Computed values

formula & space group & system & theory & remark & result \\
\hline
orthorhombic Ti₂NbMoN₂ & Imm2 & - & GGA-PBEsol & - & cell volume per atom 12.5 Å³/atom \\
MgMoO4 & Cmcm & - & GGA-PBEsol & - & minimum optical phonon frequency ω_min at the Γ point (imaginary modes negative) 105.8 1/cm; orientation-averaged phonon thermal conductivity at room temperature 7.084 W m⁻¹ K⁻¹; average κL at room temperature (isotopically pure) 7.240 W m⁻¹ K⁻¹ \\
tetragonal Cs₂PoBrCl₅ & I4mm & +2% (100) biaxial strain & r²SCAN & - & calculated band gap 3.48 eV \\
orthorhombic LaAg₂Au₂In & Imm2 & - & GGA-PBEsol & - & calculated band gap 0.00 eV \\
monoclinic Cs₃RbPd₂Te₄ & C2 & - & DFT-LDA & - & cell volume per atom 34.9 Å³/atom \\
Sn2Cd2STe2Se & Pm & - & r²SCAN+rVV10 & - & mass density 6.286 g/cm³; mean nearest-neighbour distance 2.796 angstrom; a 4.301 angstrom; length of lattice vector b 4.219 angstrom; unit-cell parameter c 12.06 angstrom; lattice parameter β (conventional cell) 91.21 degrees \\
trigonal SnGeSi & P-3m1 & +1.5% (0001) biaxial strain & PET-OMAD-S (machine-learned potential) & - & E_strained − E_unstrained 4.248 meV/atom; mean in-plane stress (negative in compression) 1.740 GPa \\
rhombohedral YGaCO & R-3m & - & SOGGA & - & orientationally averaged effective hole mass (harmonic average) 0.291 m₀ \\
GaSBr & Pmn21 & - & HISS & - & calculated Eg^dir 3.940 eV \\
tetragonal Pd₃Zn & I4/mmm & - & DFT-LDA & - & calculated band gap 0.00 eV \\
orthorhombic TiNi₄Ga & Cmmm & - & HSE & - & cell volume per atom 12.4 Å³/atom \\
monoclinic B₄N₃P & Cm & - & PET-MAD-S 1.6+D3(BJ) (machine-learned potential) & without LO-TO splitting & ω_max(Γ) 1115 1/cm \\